Within r2SCAN+rVV10, the reaction AsH2* + H* → AsH* + H2(g) (elimination from an adsorbed fragment; the group's H leaves with the other site's H) at the two atoms of one dimer (Ge-AsH2 and Ge-H) on otherwise H-terminated Ge(001)-(2×1) (periodic surface cell, 2.56 nm²) (remark: not checked against measurements) is found to have a reaction energy to separated products at the most favorable site found of 0.82 eV.
Within optB88-vdW//rev-vdW-DF2, the dissociation of adsorbed CH2N into adsorbed CH2 and N on the Co/Si-terminated CoSi2(110) surface (remark: not checked against measurements) is found to have a reaction energy for separately adsorbed reactants and products of -0.28 eV.
Within RPBE//rev-vdW-DF2, the reaction acac* → CH3C(O)CHC(CH2)O* + H* on Rh(100) (acac: acetylacetonate) (remark: not checked against measurements) is found to have a reaction energy for separately adsorbed reactants and products of -0.03 eV.
the elementary step Ir(CH2CHCH2)2(CH2CHCH)* + * → Ir(CH2CHCH2)2* + CH2CHCH* on Ir(100) was studied in optB88-vdW//rev-vdW-DF2 (remark: this method puts whole depositions too far uphill), where its reaction energy for separately adsorbed reactants and products equals -0.66 eV.
the reaction CCCHCC* → CCHCC* + C* on Al/Cu-terminated θ-CuAl2(101) was studied in r2SCAN+rVV10//rev-vdW-DF2 (remark: not checked against measurements; the surface itself rearranges), where its reaction energy for separately adsorbed reactants and products equals 0.95 eV.
Within r2SCAN on r2SCAN+rVV10 geometries, the reaction Si-CH3 + H2S → Si-SH + CH4 of one molecule with one Si-CH3 bond in Si40C44H60 model of a-SiC:H at 42 at% H (minimum from a search over such bonds) (remark: the same calculation in r2SCAN+rVV10 missed its lab check on reaction energies; the glass is a bond-switching model) is found to have a ΔEr (free gas + empty glass → reacted glass + free gaseous byproduct, < 0 if favorable) of -0.92 eV.
The reaction O-Mg(C5H5)* + N2H4 → O-Mg(NHNH2)* + CpH (co-reactant's ligand exchange; following O-H* + MgCp2 → O-Mg(C5H5)* + CpH; the grafted Mg is bonded to one O and one OH of the surface) on SiO2(101) (α-cristobalite, 4.9 single silanols/nm²) (slab area 1.63 nm² per cell) was studied in r2SCAN+rVV10 (remark: not checked against measurements; other bonds change too), where its overall reaction energy ΔE (isolated reactants → isolated products) equals 0.20 eV, its energy of the adsorbed products relative to the separated reactants, prior to desorption equals -0.57 eV and its desorption energy of the gas-phase product equals 0.77 eV.
CHCHCHC_ads → CCHCHC_ads + H_ads on aluminum-terminated Ni2Al3(10-11) was studied in rev-vdW-DF2 (remark: not checked against measurements), where its reaction energy for separately adsorbed reactants and products equals 0.36 eV.
Within RPBE//rev-vdW-DF2, the CH3CH* → CH2CH* + H* step on the (001) face of Al/Cu-terminated η2-CuAl, indexed with b < c < a (remark: not checked against measurements) is found to have a reaction energy for separately adsorbed reactants and products of 0.56 eV.
Within RPBE//r2SCAN+rVV10, the etch step CF3I(g) → CF3 (on 1 Ga) + I (on 1 Ga), where the CF3 is held only through its F, with no bond from its C to the surface (CF3I breaking its C-I bond) on (10-10) face of GaN with no preadsorbed species (supercell cross-section 0.99 nm²) (remark: not checked against measurements; a far lower form of the product probably exists) is found to have a product energy relative to the separated reactants of 1.16 eV.
SiH2Cl2* → SiHCl2* + H* over Ni-terminated δ-phase Ni2Si(100) (setting b < a < c) carrying 22.9 Ni atoms nm⁻² (cell cross-section 1.05 nm^2) was studied in rev-vdW-DF2 (remark: not checked against measurements; an adsorbed state may be short-lived; it may split as it lands), where its reaction energy for separately adsorbed reactants and products equals -1.99 eV.
the reaction AlHF2* → AlHF* + F* on Al/Ru-terminated RuAl(110) was studied in rev-vdW-DF2 (remark: this method puts whole depositions too far uphill), where its reaction energy for separately adsorbed reactants and products equals 0.51 eV.
Within r2SCAN+rVV10//rev-vdW-DF2, the reaction Ru(PhEt)(chd)* + O* → Ru(cyclo[CH2CHCHCHCHCH])(PhEt)* + OH* on Ru(10-11) (PhEt: ethylbenzene, chd: 1,3-cyclohexadiene) (remark: this method puts whole depositions too far uphill; an adsorbed state has a lower form, perhaps behind a barrier; an adsorbate's ring lies on the surface, and has nearly left its metal) is found to have a reaction energy for separately adsorbed reactants and products of -3.19 eV.
Within rev-vdW-DF2 on r2SCAN+rVV10 geometries, the reaction In-O + HCl → In-Cl + H-O of one molecule with one In-O bond in vitreous In2O3 (for cleavage of one 2.02 Å bond chosen for its low final-state energy, with attack on In bound to 5 O and the leaving O bridging 3 In at 91° and 119° to the cleaved bond) (remark: the same calculation in r2SCAN+rVV10 missed its lab check on reaction energies; a learned potential made the glass; other bonds change too; the search is unsure in glasses with a metal; the molecule falls apart with no barrier; the attacked bond doesn't fully break) is found to have an energy change on reaction, starting from the free gas and the gas-free glass (negative when favoured) of -0.19 eV.
Within r2SCAN+rVV10//rev-vdW-DF2, the reaction cyclo[CH(Si)CHCHCHCH]* → (Cp)* + Si* on Mo/Si-terminated tetragonal MoSi2(110) (remark: not checked against measurements) is found to have a reaction energy for separately adsorbed reactants and products of -0.37 eV.
The reaction O-H* + O-Ta(NMe2)4* → (O)2Ta(NMe2)3* + HNMe2 (later ligand exchange; following O-H* + Ta(NMe2)5 → O-Ta(NMe2)4* + HNMe2; the grafted Ta is bonded to one O of the surface) on hydroxylated α-Al2O3(0001), with 15.3 bridging OH per nm² (1.37 nm² cell) was studied in r2SCAN+rVV10 (remark: not checked against measurements), where its ΔE_rxn (to separated products) equals -0.47 eV, its ΔE_rxn to the separated products at the best site found equals -0.66 eV, its ΔE_rxn to the adsorbed products, prior to product desorption equals -0.80 eV and its desorption energy of the gas-phase product equals 0.33 eV.